Computed values

formula	space group	system	theory	remark	result
NbAg2	I4/mmm	at 9 GPa	optB88-vdW	-	DOS within ~0.2 eV of EF 0.690 states/eV per atom; Fermi-surface average of vF 5.423 10⁵ m/s
MnFeCo6	No. 123	-	PBEsol	-	DOS within ~0.2 eV of EF 1.408 states/eV per atom; spin polarization around the Fermi energy -29.61 %; maximum local spin moment 2.606 μ_B
Ni2AsBr	P-6m2	on the lattice of Ni2PBr	PBE	-	DOS within ~0.2 eV of EF 0.819 states/eV per atom; Fermi-surface average of vF 2.739 10⁵ m/s
PdNi3Ge2Si2	No. 6	under biaxial strain of -1% in the (001) plane	PBEsol	-	DOS within ~0.2 eV of EF 0.288 states/eV per atom; strain-induced change in total energy 2.445 meV/atom; average in-plane stress (σxx + σyy)/2 (tensile > 0) -2.789 GPa
Ti2HfMoSi4	Pmm2	at 2 GPa	LAK	doubtful	DOS within ~0.2 eV of EF 0.506 states/eV per atom
ordered IrGe0.4Si0.6	No. 123	-	PBE	doubtful	DOS within ~0.2 eV of EF 0.458 states/eV per atom
W2Mo3	C2/m	+0.75% uniaxial strain along [100]	PBEsol	-	DOS within ~0.2 eV of EF 0.546 states/eV per atom; strain-induced change in total energy 1.044 meV/atom; σ (uniaxial, tension positive) 2.962 GPa
WFe2Al	No. 225	-	r2SCAN	not the ground state	DOS within ~0.2 eV of EF 0.698 states/eV per atom; Fermi-surface average of vF 1.955 10⁵ m/s; spin polarization around the Fermi energy 92.85 %; C11 250.3 GPa; C12 257.6 GPa; C44 144.4 GPa
NbMo	No. 65	under biaxial strain of -1.5% in the (100) plane	r2SCAN	-	DOS within ~0.2 eV of EF 0.604 states/eV per atom; Fermi-surface average of vF 7.840 10⁵ m/s; strain-induced change in total energy 10.88 meV/atom; average in-plane stress (σxx + σyy)/2 (tensile > 0) -6.691 GPa
ThAu	No. 63	under biaxial strain of -1.5% in the (001) plane	PBEsol	-	DOS within ~0.2 eV of EF 1.033 states/eV per atom; Fermi-surface average of vF 3.245 10⁵ m/s; strain-induced change in total energy 4.234 meV/atom; average in-plane stress (σxx + σyy)/2 (tensile > 0) -1.860 GPa
ordered Hf0.5Zr0.5C	No. 166	-	optB88-vdW	-	DOS within ~0.2 eV of EF 0.144 states/eV per atom
Fe2Co3Ni3	Pmmm	-	r2SCAN	-	DOS within ~0.2 eV of EF 0.705 states/eV per atom; spin polarization around the Fermi energy -62.67 %; maximum local spin moment 3.037 μ_B